First-principles data

Task: estimate the HSE06 result for v_{P}^{0} in AsFr2P2 in Fmmm (30-atom cell).
Answer: theoretical width of the largest electronic gap close to E_F 0.615 eV, theoretical energy of the lowest unoccupied state relative to the highest occupied state 0.615 eV, total spin moment m_s of the cell 1 μB and maximum local spin moment 0.230 μB

Task: estimate the PBEsol result for In_{Al}^{0} (site 1 of 4) in Al2InSb3 in Pm (48-atom cell, from the pure elements).
Answer: defect formation enthalpy ΔH_f 0.15 eV

Task: estimate the PBEsol result for PdAuCuSn2 in P3m1.
Answer: ΔH_f -0.23 eV per atom

Task: estimate the MS-B86bl result for the (110) surface of Ru2AlSi in P4/mmm (8.3 Å film) (remark: doubtful: it includes the strain energy of another functional's geometry).
Answer: E_surf 2.35 J/m2

Q: What does r2SCAN give for a (100) slab of AlCoTi in I4mm (4.2 Å film)?
A: The workfunction is 3.69 eV.

Q: What does LDA give for ordered In2.5Al0.5NAs2 in P3m1?
A: The near-Fermi-level density of states (DOS, window half-width ≈ 0.4 eV) is 0.097 states/eV per atom.

Task: estimate the HSE06 result for a neutral Nb vacancy in Nb2Co3Cu in R-3m (24-atom cell).
Answer: near-Fermi-level density of states (DOS, window half-width ≈ 0.4 eV) 0.474 states/eV per atom, spin polarization near the Fermi level 5.55 %, total spin moment m_s of the cell 24.55 μB and maximum local spin moment 2.086 μB

Q: What does HSE06 give for Mo_{Ta} (site 2 of 2) in NbRu6Ta2Ti3 in P4mm (1 in 4)?
A: The near-Fermi-level density of states (DOS, window half-width ≈ 0.4 eV) is 0.550 states/eV per atom.

Task: estimate the r2SCAN result for Cu3In2 in P-3m1.
Answer: volume per atom 16.6 A^3/atom

Q: What does mBEEF give for a (010) slab of PtSeTe in P2_1/m (5.9 Å film)?
A: The near-Fermi-level density of states (DOS, window half-width ≈ 0.2 eV) is 0.429 states/eV per atom.

Q: What does PBEsol give for BaPbCr2O8 in I-4?
A: The ΔH_f is -2.08 eV per atom.

Q: What does sX-LDA give for a (010) slab of ordered MgS0.2Se0.8 in Immm (8.1 Å film)?
A: The theoretical band gap is 2.14 eV.

Task: estimate the PBEsol result for Cu2Hg4Al2TeSe7 in Pm.
Answer: volume per atom 25.5 A^3/atom

Task: estimate the PET-OMat-S (machine-learned potential) result for Va_{V}^{0} in InMnV6 in Pm-3 (32-atom cell, from the pure elements).
Answer: defect formation enthalpy ΔH_f 2.33 eV

Q: What does TASK give for v_{Ag}^{0} (site 2 of 2) in Ag3Pd12Rh in P4/mmm (32-atom cell) (remark: doubtful: the run may have ended in a false, metastable or unconverged electronic or spin state)?
A: The near-Fermi-level density of states (DOS, window half-width ≈ 0.4 eV) is 1.220 states/eV per atom, the spin polarization near the Fermi level is -2.42 %, the total spin moment m_s of the cell is 1.109 μB and the maximum local spin moment is 0.099 μB.

Task: estimate the PBEsol result for a neutral Nb vacancy in TaNb2Co9 in P4/mmm (48-atom cell).
Answer: average outward movement of the atoms coordinating the defect site -0.102 Å and displacement d_max of the most displaced host atom 0.104 Å

Task: estimate the HSE12 result for a (010) slab of Cu2MnZn6 in C2/m (7.6 Å film) (remark: not the ground state; doubtful).
Answer: near-Fermi-level density of states (DOS, window half-width ≈ 0.2 eV) 0.292 states/eV per atom and spin polarization near the Fermi level -21.08 %

Task: estimate the HSE06 result for a (100) slab of HfNZr2 in Immm (9.9 Å film).
Answer: near-Fermi-level density of states (DOS, window half-width ≈ 0.2 eV) 0.591 states/eV per atom

Task: estimate the TPSS result for Se_{Te} in SiTaTe in P4/nmm (1 in 8).
Answer: near-Fermi-level density of states (DOS, window half-width ≈ 0.4 eV) 0.427 states/eV per atom

Task: estimate the rev-vdW-DF2 result for Sc_{Hf} in CdI2-type HfTe2 (1 in 9) (remark: doubtful).
Answer: near-Fermi-level density of states (DOS, window half-width ≈ 0.4 eV) 0.250 states/eV per atom

Task: estimate the MACE-MPA-0 (machine-learned potential) result for a neutral N interstitial in In6Al2N5P3 in Cm (32-atom cell, from the pure elements).
Answer: defect formation enthalpy ΔH_f 1.58 eV

Task: estimate the PBEsol result for the (010) surface of Cd3HgSeTe3 in Cm (9.1 Å film).
Answer: E_vac − E_VBM 5.29 eV

Task: estimate the LDA result for ordered Mg0.875Hg0.125S0.25Te0.75 in Pm.
Answer: average electron effective mass 0.15 m₀

Q: What does PBEsol give for La_{i}^{0} in Ga2La3Rh4 in C2/m (27-atom cell)?
A: The near-Fermi-level density of states (DOS, window half-width ≈ 0.4 eV) is 0.634 states/eV per atom.